Within transition-state theory on rev-vdW-DF2//r2SCAN+rVV10, bis(N,N'-diisopropylacetamidinato)manganese adsorbed on clean (100)-oriented TiN surface (lateral cell area: 1.78 nm²) (remark: not checked against measurements) is found to have a Arrhenius activation energy of molecular desorption (250 °C) of 2.03 eV, a log10 of the rate constant of molecular desorption in s⁻¹ (150 °C) of -0.7, a log10 of the rate constant of molecular desorption in s⁻¹ (250 °C) of 4.0, a log10 of the rate constant of molecular desorption in s⁻¹ (350 °C) of 7.1 and a log10 of the rate constant of molecular desorption in s⁻¹ (450 °C) of 9.4.
Within transition-state theory on optB88-vdW//r2SCAN+rVV10, tetrakis(dimethylamido)hafnium adsorbed on a full inhibitor layer of butanoic acid (bound by nPrCOOH + OH* → C4H7O2* + H2O; 5.0 per nm²), less one molecule per cell, on amorphous HfO2 with 6.7 OH per 100 Å² of surface (lateral cell area: 1.19 nm²) (remark: not checked against measurements; one patch of a glass that a learned potential made; with estimated vibrations) is found to have a Arrhenius activation energy of molecular desorption (250 °C) of 1.03 eV, a log10 of the rate constant of molecular desorption in s⁻¹ (150 °C) of 6.8, a log10 of the rate constant of molecular desorption in s⁻¹ (250 °C) of 9.2 and a log10 of the rate constant of molecular desorption in s⁻¹ (350 °C) of 10.8.
MoO2Cl2 adsorbed on a full inhibitor layer of aniline (bound by aniline → C6H6N* + ½ H2; 4.0 per nm²), less one molecule per cell, on 0.25 ML O(hcp)/Ru(0001) in the (2×2) phase (lateral cell area: 1.76 nm²) was studied in transition-state theory on rev-vdW-DF2//r2SCAN+rVV10 (remark: not checked against measurements; with estimated vibrations), where its Arrhenius activation energy of molecular desorption (400 °C) equals 1.48 eV, its log10 of the rate constant of molecular desorption in s⁻¹ (250 °C) equals 2.8, its log10 of the rate constant of molecular desorption in s⁻¹ (400 °C) equals 6.1 and its log10 of the rate constant of molecular desorption in s⁻¹ (550 °C) equals 8.1.
Within transition-state theory on optB88-vdW//r2SCAN+rVV10, tetrakis(dimethylamido)hafnium adsorbed on a full inhibitor layer of dichlorodimethylsilane (bound by SiMe2Cl2 → SiC2H6* + 2 Cl*; 2.0 per nm²) on clean (110) surface of tungsten (lateral cell area: 1.48 nm²) (remark: not checked against measurements; the inhibitors move aside, over an unknown barrier; with estimated vibrations) is found to have a Arrhenius activation energy of molecular desorption (250 °C) of 0.80 eV, a log10 of the rate constant of molecular desorption in s⁻¹ (150 °C) of 9.5, a log10 of the rate constant of molecular desorption in s⁻¹ (250 °C) of 11.4 and a log10 of the rate constant of molecular desorption in s⁻¹ (350 °C) of 12.6.
Within transition-state theory on rev-vdW-DF2//r2SCAN+rVV10, dicobalt hexacarbonyl tert-butylacetylene adsorbed on a full inhibitor layer of (dimethylamino)trimethylsilane (bound by SiMe3(NMe2) + H* → SiC3H9* + C2H7N; 2.8 per nm²), less one molecule per cell, on amorphous SiO2 with 4.1 OH per 100 Å² of surface (lateral cell area: 1.45 nm²) (remark: not checked against measurements; one patch of a glass that a learned potential made; the slab has a lower form; with estimated vibrations) is found to have a Arrhenius activation energy of molecular desorption (250 °C) of 0.67 eV, a log10 of the rate constant of molecular desorption in s⁻¹ (150 °C) of 10.9 and a log10 of the rate constant of molecular desorption in s⁻¹ (250 °C) of 12.4.
Within transition-state theory on optB88-vdW//r2SCAN+rVV10, bis(ethylcyclopentadienyl)ruthenium adsorbed on a full inhibitor layer of (dimethylamino)trimethylsilane (bound by SiMe3(NMe2) → SiC3H9* + C2H6N*; 1.1 per nm²) on Mo(110), with half a layer of O in threefold hollows (2×1) (1.82 nm² cell) (remark: not checked against measurements; with estimated vibrations) is found to have a Arrhenius activation energy of molecular desorption (250 °C) of 0.98 eV, a log10 of the rate constant of molecular desorption in s⁻¹ (150 °C) of 6.5, a log10 of the rate constant of molecular desorption in s⁻¹ (250 °C) of 8.8 and a log10 of the rate constant of molecular desorption in s⁻¹ (350 °C) of 10.3.
Within transition-state theory on rev-vdW-DF2//r2SCAN+rVV10, bis(ethylcyclopentadienyl)ruthenium adsorbed on a full inhibitor layer of bis(dimethylamino)dimethylsilane (bound by SiMe2(NMe2)2 + H* → SiC4H12N* + C2H7N; 1.9 per nm²) on amorphous RuO2 film on Ru(0001) bearing 3.8 OH/nm² (model of the native oxide on Ru) (lateral cell area: 1.57 nm²) (remark: not checked against measurements; its electronic state is in doubt; one patch of a glass that a learned potential made; with estimated vibrations) is found to have a Arrhenius activation energy of molecular desorption (250 °C) of 0.56 eV, a log10 of the rate constant of molecular desorption in s⁻¹ (150 °C) of 11.5 and a log10 of the rate constant of molecular desorption in s⁻¹ (250 °C) of 12.8.
Within transition-state theory on HSE06-D3(BJ)//r2SCAN+rVV10, tricarbonyl(trimethylenemethane)ruthenium adsorbed on a full inhibitor layer of aniline (bound by aniline + OH* → C6H6N* + H2O; 2.7 per nm²), less one molecule per cell, on a-MoO3 surface (4.1 OH nm⁻²) representing the native oxide of molybdenum (lateral cell area: 1.46 nm²) (remark: not checked against measurements; one patch of a glass that a learned potential made; with estimated vibrations) is found to have a Arrhenius activation energy of molecular desorption (250 °C) of 0.98 eV, a log10 of the rate constant of molecular desorption in s⁻¹ (150 °C) of 5.9, a log10 of the rate constant of molecular desorption in s⁻¹ (250 °C) of 8.1 and a log10 of the rate constant of molecular desorption in s⁻¹ (350 °C) of 9.6.
Within transition-state theory on HSE06-D3(BJ)//r2SCAN+rVV10, Mo(C6H6)2 adsorbed on a full inhibitor layer of acetylacetone (enol) (bound by Hacac + NH2* → C5H7O2* + NH3; 3.4 per nm²), less one molecule per cell, on amorphous Si3N4, surface groups: 4.3 NH2/nm² + 4.3 NH/nm² (lateral cell area: 1.16 nm²) (remark: not checked against measurements; a structure isn't fully relaxed; one patch of a glass that a learned potential made; the slab has a lower form; with estimated vibrations) is found to have a Arrhenius activation energy of molecular desorption (250 °C) of 0.61 eV, a log10 of the rate constant of molecular desorption in s⁻¹ (150 °C) of 9.2, a log10 of the rate constant of molecular desorption in s⁻¹ (250 °C) of 10.6 and a log10 of the rate constant of molecular desorption in s⁻¹ (350 °C) of 11.5.